Simulation summary

a-InGaZnO (In:Ga:Zn = 2:2:1), Zn atom (bonded to 5 O; 3.69 Å from the defect) at interstitial H (charge -1; as H on metal; nearest metals Ga at 1.8 Å, Zn at 1.9 Å, In at 2.0 Å, Ga at 3.3 Å and Zn at 3.7 Å); HSE06 on r2SCAN geometries (remark: such values missed their lab check; a learned potential made the glass; usually not the lowest form at this charge); zinc-67 quadrupolar coupling C_Q: 8.8 MHz
cleavage of the Si–H bond in the Si(OSiH<sub>3</sub>)<sub>3</sub>–H cluster model of native silicon oxide by OH⁻ in aqueous solution, 3 added explicit waters, c(etchant) = 1 mol/L, along the associative path; ωB97M-V/SMD//B3LYP-D4 (remark: this method missed its lab check); Gibbs free energy barrier at 25 °C (largest rise from the reactants or any preceding minimum): 46.2 kJ mol⁻¹; log10 of the Eyring rate constant per bond (s⁻¹) at 25 °C and 1 M etchant: 4.7; log k<sub>2</sub> (Eyring, per bond, k<sub>2</sub> in M⁻¹ s⁻¹, 25 °C, infinite dilution): 4.7
gaseous TiCp(OMe)2⁻, anion of: (cyclopentadienyl)dimethoxotitanium; ωB97M-V//ωB97X-D3(BJ) (remark: a ground state's spin is unsure; more diffuse functions might bind the anion more; the ion is at best metastable); spin multiplicity of the ground state: 1
step TiCl<sub>4</sub>* + H* → TiCl<sub>3</sub>* + HCl* on Al<sub>3</sub>Ti(110) with Al termination; r2SCAN+rVV10//rev-vdW-DF2 (remark: this method puts whole depositions too far uphill; may include the slab's own magnetism); reaction energy with each species adsorbed separately: 1.73 eV
pristine mixed-dimer-terminated InP(001)-2×4, neutral Zn atom on In's site, in-plane supercell area 2.77 nm²; rev-vdW-DF2//r2SCAN+rVV10 (remark: r2SCAN+rVV10 missed its lab check; includes a rearrangement of the surface); segregation energy from the sixth atomic layer to the second atomic layer (a fourfold site next to one cation) (negative if favourable): 0.00 eV
elemental silicon (space group Fd-3m), Pt interstitial at the (111) coherent twin boundary, charge state 0, relative to its most stable bulk site; HSE06 on r2SCAN geometries (VASP) (remark: not checked against measurements); site energy at 1.4 Å from the fault center with 6 Si neighbors: -0.192 eV
one Na atom on free-standing monolayer h-BN with a single B vacancy whose 3 rim atoms are replaced by O, where it lands; r2SCAN+rVV10; Bader charge of Na: 0.24 e; local magnetic moment on the Na atom from Hirshfeld partitioning: 0.66 μB; total spin moment of the cell: 1 μB; shortest Na-O distance: 2.44 Å
wurtzite Al<sub>0.67</sub>Sc<sub>0.33</sub>N co-doped with Ca on 8.33% of cation sites and O on 8.33% of anion sites, zero pressure, one Al<sub>28</sub>Sc<sub>16</sub>Ca<sub>4</sub>N<sub>44</sub>O<sub>4</sub> SQS; r2SCAN+rVV10; mean in-plane Born effective charge of Al (plane normal to c): 2.64 e; mean Z*<sub>∥</sub>(Al), parallel to c: 2.72 e; mean in-plane Born effective charge of Sc (plane normal to c): 3.01 e; mean Z*<sub>∥</sub>(Sc), parallel to c: 3.21 e; mean in-plane Born effective charge of Ca (plane normal to c): 2.29 e; mean Z*<sub>∥</sub>(Ca), parallel to c: 2.38 e
the gas-phase reaction Rh(EtCp)(C2H4)2 → Rh(C2H4)2 + EtCp; ωB97M(2)//PBE0-D3(BJ) (remark: not checked against measurements; far from the other functionals); DH_298 (bond dissociation enthalpy): 385.4 kJ mol⁻¹
product adduct in the gas-phase ligand-exchange reaction of In(CH<sub>3</sub>)<sub>3</sub> with AlH<sub>3</sub> to give InH(CH<sub>3</sub>)<sub>2</sub> and AlH<sub>2</sub>(CH<sub>3</sub>), multiplicity = 1; ωB97M-V//ωB97X-D3(BJ) (remark: not checked against measurements); enthalpy change from the free reactants at 298 K: -139.7 kJ mol⁻¹
Ge-Ge scission by H2O(l) (Ge model cluster: GeH<sub>2</sub>(GeH<sub>3</sub>)-GeH<sub>3</sub>), microsolvated by 3 additional waters, in pure water, direct adduct-free channel, not the lowest channel located; ωB97M-V/C-PCM//B3LYP-D4 (remark: this method missed its lab check; the vibrations don't confirm a saddle; ωB97M-V's barriers for Ge and SiGe are far above those from measured etch rates); Gibbs free energy barrier at 25 °C (largest rise from the reactants or any preceding minimum): 193.3 kJ mol⁻¹
clean Si0.25Ge0.75(001)-2×1, band of the bend of SiH bonded to two Cl and Si (the lower in wavenumber of 2 such; one mode per cell) at the reacting site after the step SiH2Cl2(g) → SiHCl2* + H* (at the two atoms of one dimer (bare Si and bare Si)), 2.5 nm² cell; PBEsol (remark: not checked against measurements; the product may have lower forms; rough, from few k-points); I<sub>IR</sub> per cell (in-plane, x + y): 73 km/mol